Formula	Symmetry	Case	Method	Remark	Result
CoRhAs	Pnma	(100) surface, ending in Rh over Co	r2SCAN	-	surface energy per unit area 1.49 J/m2
CdTe	-	migration of the In interstitial, zinc-blende, q = +1	HSE06	this method missed its lab check	ΔE_m for three-dimensional migration 0.81 eV
Al2Se3	Cc	Al_i center	r²SCAN with HSE06 band edges	further charges may be stable	zero-phonon energy for hole capture at a centre of charge +2 1.70 eV; d_FC (hole capture, initial charge state +2) 0.82 eV; avg. phonon energy (h⁺ capture at q = +2) 26 meV; Huang–Rhys factor S (lower bound, hole capture, q = +2) 31.3; crossing-point barrier for nonradiative multiphonon hole capture by the center in charge state +2 0.24 eV; peak emission energy E_em for hole capture at charge +2 (if radiative) 0.88 eV
La5AgZn4	P4/mmm	(105) slab, La5AgZn4 termination above La5AgZn4	r2SCAN	-	surface energy per unit area 0.86 J/m2